When Y₂SiO₄S (#57) is calculated with DFT (r2SCAN), the mean Bader charge (Y) is 2.23 e, the mean Bader charge (Si) is 3.30 e, the mean Bader charge (O) is -1.61 e and the mean Bader charge (S) is -1.35 e. We ran r2SCAN+rVV10 shifted to the HSE06 gap on C₁₈H₁₆B₂F₈N₄ (#2) and found that its theoretical onset above band gap is 0.04 eV, its onset of direct absorption at 10 per μm is 2.89 eV, its direct absorption at 589 nm is 0.00 per μm and its efficiency of an ideal solar cell 0.5 μm thick by direct absorption is 6.1 %. When Cu₃LiBr₄ (#121) is calculated with DFT (r2SCAN), the mean Bader charge (Li) is 0.90 e, the mean Bader charge (Cu) is 0.53 e and the mean Bader charge (Br) is -0.62 e. When the Mössbauer hyperfine parameters of 119Sn in Sn₂InSb (#122) is calculated with r2SCAN+rVV10, the isomer shift against CaSnO3 or SnO2 (Sn) is 2.16 mm/s, the quadrupole splitting (Sn) is 1.88 mm/s, the field gradient Vzz (Sn) is -21.5 ×10²¹ V/m² and the field gradient's asymmetry (Sn) is 0.58. When La3Pt6Zn2 (Im-3m) is calculated with DFT (r2SCAN), the absorption of a small sphere in water (400 to 700 nm) is 16 μm²/μm³ and the absorption of a small sphere in water (700 to 1350 nm) is 4.9 μm²/μm³. We ran DFT (r2SCAN) on In₃Zn₄MgLa₂ (#115) and found that its permittivity at 633 nm (ε1) is -0.69 and its permittivity at 633 nm (ε2) is 22. We ran r2SCAN+U shifted to the HSE06 gap on GaFeO₃ (#1) and found that its refractive index at long wavelengths is 2.08, its electronic permittivity is 4.33, its refractive index at 589 nm is 2.16, its birefringence at long wavelengths is 0.057, its birefringence at 589 nm is 0.065 and its Abbe number is 19. When Cr₂W (#227) is calculated with DFT (r2SCAN), the permittivity at 633 nm (ε1) is 11 and the permittivity at 633 nm (ε2) is 38. When Eu₃WO₉B (#173) is calculated with r2SCAN shifted to the HSE06 gap, the onset of direct absorption at 1 per μm is 3.27 eV, the theoretical onset above band gap is 0.04 eV, the onset of direct absorption at 10 per μm is 3.34 eV, the direct absorption at 589 nm is 0.00 per μm and the efficiency of an ideal solar cell 0.5 μm thick by direct absorption is 2.4 %. We ran DFT (r2SCAN) on YF₃ (#63) and found that its mean electron mass is 1.60 m_e. We ran r2SCAN+rVV10 on ThCaLi₂Cl₈ (#2) and found that its electron density of states mass is 22 m_e, its effective density of conduction states at 300 K is 2.6e+21 per cm³, its distance to the next conduction band is 0.04 eV, its hole mass is 7.6 m_e, its hole density of states mass is 8.3 m_e and its effective density of valence states at 300 K is 6e+20 per cm³. When Na₂Cd₃P₄O₁₄ (#2) is calculated with r2SCAN shifted to the HSE06 gap, the refractive index at 589 nm (at 45° from b) is 1.67, the refractive index at 589 nm (at 30° from a) is 1.68 and the refractive index at 589 nm (at 35° from c) is 1.69.